Ni$_4$PdMnCo$_6$Fe$_4$ in Fmmm, orthorhombic was studied in MACE-MPA-0 (machine-learned potential), where its bulk modulus equals 163 GPa.